Simulation summary

an isolated pair of neutral Sr and In atoms, lowest electronic state found, spin-unrestricted by scalar-relativistic LDA (remark: unlike r2SCAN's) → net number of unpaired spins (0.4 Å apart) 1, net number of unpaired spins (2.8 Å apart) 1
low-density a-InGaZnO₄ model with ρ = 5.53 g·cm⁻³, O atom (bonded to 3 In and 1 Zn; 2.27 Å from the defect) at an O vacancy (charge +2; the missing O was bonded to 2 In, 1 Ga and 1 Zn; nearest metals Ga at 2.0 Å, Zn at 2.0 Å, In at 2.2 Å, In at 2.7 Å and In at 2.8 Å) by r²SCAN (remark: not checked against measurements; a learned potential made the glass; without the cell's charged background, about 0.2 eV higher per unit of positive charge; with the core hole its sign may differ) → initial-state O 1s binding-energy shift (relative to its element's mean in the defect-free film) 0.47 eV, initial-state O 1s binding-energy shift (relative to the same atom without the defect) 0.74 eV
rutile TiO2 with 1 Al for Ti and 1 interstitial H in 8 formula units, lowest arrangement found, (110) film at -2% biaxial strain, space group P1, the ideal rutile cell's axes a ≤ b, single domain at 0 K and fixed strain by LDA (remark: the same calculation in r2SCAN+rVV10 missed its lab check; the cell is polar, so this may be a frozen ferroelectric's response; undoped rutile TiO2 comes out much too soft) → lowest principal static permittivity 40.8, middle principal static permittivity 50.6, highest principal static permittivity 77.4
solid Zn(C9H12N2)(acac)2 (C9H12N2 has SMILES c1cc(N2CCCC2)ccn1), molecular crystal, space group Fdd2, 2 formula units per primitive cell by rev-vdW-DF2 → density 1.479 g/cm³, shortest lattice constant 11.087 Å, middle lattice constant 12.176 Å, longest lattice constant 27.391 Å
α-cristobalite SiO2(101) with 4.9 F per nm², etch step (*O)SiF3 + F2(g) → *OF + SiF4(g) (F2 breaking the last Si-O back bond; once the site has reacted with 2 HF), 1.63 nm² cell by HSE06-D3(BJ)//r2SCAN+rVV10 (remark: not checked against measurements) → adsorption energy before reaction (negative if bound) -0.05 eV, reaction energy (from the separated reactants to the separated products) -0.93 eV
bare NiAl(110), surface Al atom (bonded to 6 Ni and 2 Al, and to F of the adsorbate; 0.1 Å above the adsorbate-free surface's top heavy atom) beside reacted hexafluorobutadiene (split into 2 × F (on Al) and C4F4 (on Al and Ni)), coverage 1.08 per nm² by RPBE ΔSCF on r2SCAN+rVV10 geometries (remark: its lab check passed, but had no case like this; its calibration, in a metal, may not carry over; other products may be lower) → core-level Al 2p3/2 binding energy (from the Fermi level, calibrated to one measured line) 72.88 eV
Ir atom inserted into amorphous SiO₂, charge +3, Fermi level at mid-gap, mean over cells' lowest sites by HSE06 on r2SCAN geometries (remark: not checked against measurements; a learned potential made the glass) → solution energy (against a free Ir atom) 3.88 eV
rutile SnO₂ [#136], zinc dopant on a tin site by DD-RSH-CAM (remark: the host's gap may be too wide) → transition level above valence band (+2/0) 1.79 eV, transition level below conduction band (+2/0) 2.35 eV, transition level above valence band (0/-1) 2.04 eV, transition level below conduction band (0/-1) 2.10 eV, transition level above valence band (-1/-2) 2.61 eV, transition level below conduction band (-1/-2) 1.54 eV
amorphous In-Ga oxide (In:Ga = 1:5), Ga atom (neighbours O at 1.85, 1.90, 1.99, 2.04 and 2.29 Å; H at 1.84 Å; nearest metal Ga at 2.77 Å; 1.84 Å from the defect) with the most spin in its sphere at an O vacancy holding two H (charge +1; as H2; the missing O was bonded to 3 Ga; nearest metals Ga at 2.2 Å, Ga at 2.2 Å, Ga at 2.5 Å, In at 3.5 Å and Ga at 3.7 Å) by r²SCAN (remark: not checked against measurements; a learned potential made the glass; it may ionize in a larger cell; this method's Ga and In couplings were 30 to 70% too small in two measured radicals; the isotropic part lacks core polarization; this form is never the stable one in HSE06) → isotropic ⁶⁹Ga hyperfine coupling 1270 MHz, principal ⁶⁹Ga hyperfine value (smallest in size) 1226 MHz, principal ⁶⁹Ga hyperfine value (middle in size) 1233 MHz, principal ⁶⁹Ga hyperfine value (largest in size) 1350 MHz
*CH₃C(CH)OH → *CH₃C(CH)O + *H on the Ni/Si-terminated NiSi(111) facet by r2SCAN+rVV10//rev-vdW-DF2 (remark: the same calculation in rev-vdW-DF2 missed its lab check) → activation barrier from the adsorbed reactant 0.64 eV
gaseous NiBr(NH2), name: amidobromonickel by CCSD(T)//ωB97X-D3(BJ) (remark: not checked against measurements) → vertical electron affinity 2.26 eV, adiabatic electron affinity 2.28 eV, anion vertical detachment energy 2.34 eV
self-supporting (100)-cut sheet of tetragonal anatase (I41/amd) TiO₂ made up of 8 layers of cations, 2×1 cell, with 4 HF taken up on each face per 72 Å² cell by r2SCAN on r2SCAN+rVV10 geometries (remark: not checked against measurements) → surface energy (mean of both faces, relative to the crystal and free HF at 0 K) -0.5 J/m², energy change from the bare film (per HF taken up, negative if favorable) -1.412 eV
adsorbed TaF₅ on ε-TaN(101̄1) (N termination) by RPBE//rev-vdW-DF2 (remark: the same calculation in rev-vdW-DF2 missed its lab check on binding energies; some starts fell apart, so it may be short-lived) → harmonic free energy of adsorption at 10 Pa (200 °C) -0.61 eV, harmonic free energy of adsorption at 10 Pa (300 °C) -0.32 eV, harmonic free energy of adsorption at 10 Pa (400 °C) -0.04 eV
C54 TiSi₂ with P substituted on Ti sites at the (131) twin boundary, substituting on the most open Ti site, one solute atom per 0.73 nm², with a the shortest axis and c the longest by r²SCAN (remark: not checked against measurements) → segregation energy from a substitutional site in bulk TiSi2 (negative if bound) -0.97 eV
PdBi [#14], r2SCAN structure, axes a < c < b by r2SCAN + Boltzmann transport with a constant mean free path (remark: this method missed its lab check; the bands' parts of the mean Hall coefficient nearly cancel, so unequal scattering could change even its sign) → apparent carrier density from the size of the mean Hall coefficient at 295 K 18.4 ×10²² cm⁻³, Hall mobility at 295 K per nm of mean free path 0.233 cm²/(V s)
amorphous In-Ga-Zn-O (In:Ga:Zn = 10:1:1), O atom (bonded to 3 In and 1 Ga at 1.98 to 2.58 Å), defect-free, quenched sample 3 by r2SCAN with semicore states (remark: such values missed their lab check; a learned potential made the glass; the sign means little, as η is near 1) → quadrupole coupling C_Q of ¹⁷O 3.20 MHz
the reaction CH2CCHCCH* → CHCCHCCH* + H* on Al/Ir-terminated IrAl(110) by r2SCAN+rVV10//rev-vdW-DF2 (remark: not checked against measurements) → reaction energy (each species adsorbed separately) -0.15 eV
isolated slab with 8 metal-atom layers built from bulk ferroelectric Pca21 Hf₀.₅Zr₀.₅O₂ in the (011) orientation, polar axis c, Hf and Zr in alternate planes, in-plane lattice relaxed, with areas as cut, with 1 × (OH⁻ added on the positive face and H⁺ added on the negative face) per 37 Å² cell by r2SCAN+rVV10 (remark: not checked against measurements; sensitive to the arrangement of H; the k-mesh can miss a band edge) → ionisation energy (polarization's positive face) 7.13 eV, ionisation energy (polarization's negative face) 6.13 eV, electron affinity (polarization's positive face) 2.88 eV, electron affinity (polarization's negative face) 1.88 eV, computed band gap (counting any surface states) 4.2 eV
Si₃H₈(ads) → SiH₃SiH₂(ads) + SiH₃(ads) on CoSi₂(111) (Si termination, Si precoverage 16.1 nm⁻²), 1.12 nm² cell by harmonic transition-state theory on rev-vdW-DF2 (remark: this method missed its lab check on clean surfaces' barriers) → log10 of the forward rate constant in s⁻¹ (200 °C) 2.5, log10 of the forward rate constant in s⁻¹ (300 °C) 4.1, log10 of the forward rate constant in s⁻¹ (400 °C) 5.3, log10 of the backward rate constant in s⁻¹ (300 °C, per site at unit coverages) -6.0, log10 of the reaction probability per collision from the gas (300 °C) -8.4
Al(CH₃)₂ClI(a) + Cu(a) → Al(CH₃)ClI(a) + Cu(CH₃)(a) on θ-CuAl₂(001) (Al-terminated) by r2SCAN+rVV10//rev-vdW-DF2 (remark: the same calculation in rev-vdW-DF2 missed its lab check; the surface itself rearranges; the path may rise further; only an estimate, as no saddle converged) → activation barrier from the separately adsorbed reactants 0.49 eV
the aqueous cleavage of the Si-O bond of Si(OH)3-OPO(OH)2 (a cluster model of phosphosilicate glass) by HF, 3 further explicit waters, etchant at 1 mol/L, associative path by ωB97M-V/C-PCM//B3LYP-D4 (remark: this method missed its lab check) → Gibbs energy barrier at 25 °C (largest rise from the reactants or any minimum reached first) 36.3 kJ/mol, log10 of the Eyring rate per bond in s⁻¹ (25 °C, 1 mol/L of etchant) 6.4
PH adsorbed on Rh(111) by rev-vdW-DF2 → shortest bond from adsorbate P to surface Rh 2.23 Å, P-H bond length within the adsorbate 1.43 Å
one Cl atom filling a single Ti vacancy 0.2 Å beneath the Si/Ti-terminated (0001) facet of Ti₅Si₃, Cl relaxes off the site by r2SCAN+rVV10 on rescaled rev-vdW-DF2 geometries (remark: the same calculation in rev-vdW-DF2 missed its lab check on pure metals; the slab may have a lower magnetic state) → substitution energy (Cl taken from gaseous HCl minus ½ H2, Ti returned to solid Ti) -0.62 eV
otherwise H-passivated Si(001)-2×1 surface, reaction Cl* + H* → HCl(g) (recombinative desorption) at the two atoms of one dimer (Si-Cl and C-H), 2.36 nm² cell by ωB97M-V//r2SCAN+rVV10 (remark: r2SCAN+rVV10 missed its lab check on barriers; a lower path may exist) → activation barrier 3.22 eV, reverse barrier (from the adsorbed products) 0.20 eV, overall barrier (largest rise from any state to a later one, desorption included) 3.34 eV
aqueous-phase conversion of [Ga(H₂O)₆]³⁺ to [Ga(C₃H₁₀N₂)(H₂O)₄]³⁺ by uptake of neutral C₃H₁₀N₂ and loss of 2 H₂O, ligand, in any protonation state: 1,3-diaminopropane by ωB97M-V/SMD//B3LYP-D4 with 12 explicit outer waters (remark: this method missed its lab check; the method's mean absolute error on like measurements is 1.8 log units) → log10 of the binding constant at 25 °C 10.0, standard Gibbs energy of reaction at 25 °C -57.3 kJ/mol
initially bare NiO(100), after replacing 2.9 O per nm² by 2 Cl each, 1.38 nm² cell by RPBE//r2SCAN+rVV10 (remark: a rebuilt layer, which a real surface needn't reach) → shift of the vacuum level from the unmodified surface (against the potential deep in the slab) 1.54 eV
β-ZrF₄(100) with one added ZrF₄ unit, reaction Zr* + 4 F* + 2 Al(CH3)3(g) → ZrF2(CH3)2(g) + 2 AlF(CH3)2(g) at the added Zr atom (originally bonded to 6 F), 1.54 nm² cell by RPBE//r2SCAN+rVV10 (remark: r2SCAN+rVV10 missed its lab check on which materials etch) → overall reaction energy per atom removed 0.42 eV
monoclinic HfO2 [P21/c], Ti on Hf's site next to a vacancy of O, charge 0, spin 1, on the O site with 3 Hf at a mean 2.08 Å, about C1 symmetry, nucleus: Hf with 6 O at 2.01 to 2.24 Å, 3.35 Å from the atom with the most spin by HSE → net spin on the atom (in its Voronoi cell) 0.174 electrons, net s spin on the atom (in its PAW sphere) 0.002 electrons, net p spin on the atom (in its PAW sphere) 0.005 electrons, net d spin on the atom (in its PAW sphere) 0.083 electrons
gaseous Ga(iBu)3 by PBE0-D3(BJ) → Ga-C distance (centre to ligand) 1.976 Å, intrinsic atomic orbital charge on the central Ga 0.84 e, Bader charge on the central Ga 1.28 e
clean TiN(100), ordered monolayer of the carboxylic acid C13H10O2 (R-COOH → RCOO* + ½ H2, R = biphenyl-4-yl), 4.48 molecules per nm², 2 per cell by optB88-vdW on rev-vdW-DF2 geometries (remark: not checked against measurements; noisy by about 0.05 eV) → work function of the uncoated surface 3.18 eV
Si(100)-(2×1) with one OH and one H per dimer, all OH on the same side of the dimer row, reaction O-H* + O-Hf(NEtMe)3* → (O)2Hf(NEtMe)2* + HNEtMe (later ligand exchange; following O-H* + Hf(NEtMe)4 → O-Hf(NEtMe)3* + HNEtMe; the grafted Hf is bonded to one O of the surface), 1.18 nm² cell by r2SCAN+rVV10 → H-N distance at the transition state (a bond that the reaction forms) 1.64 Å, Hf-O distance at the transition state (a bond that the reaction forms) 2.41 Å, O-H distance at the transition state (a bond that the reaction breaks) 1.04 Å, Hf-N distance at the transition state (a bond that the reaction breaks) 2.13 Å, lower bound on the transition state's imaginary frequency 41 cm-1
F-transfer step from adsorbed CF₃CO to the Ir(211) surface, CF₃CO* → CF₂CO* + F* by RPBE//rev-vdW-DF2 → activation barrier from the adsorbed reactant 1.28 eV